Calculations on CdPb4Se5 [#139] with hybrid DFT (HSE06) yield a conduction-band effective mass of 0.21 m_0.
With PBEsol+SOC, we obtain for MnCdAl2 [I4/mmm] (on the lattice of MnGaAl2) a net spin moment of 0.26 Bohr magnetons per atom.
Calculations on AlPb2NbO6 [#38] with DFT (PBEsol) yield a hole effective mass (harmonic mean over directions) of 0.457 m_0.
Calculations on KBaHgSb [P-43m] with PET-OMat-S+D3(BJ) (machine-learned potential) yield an arithmetic mean of the Voigt and Reuss shear moduli of 15.44 GPa, an E_VRH of 37.28 GPa, an elastic stiffness coefficient c11 of 38.71 GPa, an elastic stiffness coefficient c12 of 12.50 GPa, an elastic stiffness coefficient c44 of 17.22 GPa and a Poisson's ratio (Voigt–Reuss–Hill average) of 0.207.